crystal & system & theory & E_mix (reference: NbMoSe₄ and TaMoSe₄ sheets of the same type) [meV/atom] \\
\hline
TaNbMo₂Se₈ & two-dimensional (2D) nanosheet & r²SCAN & -0.624 \\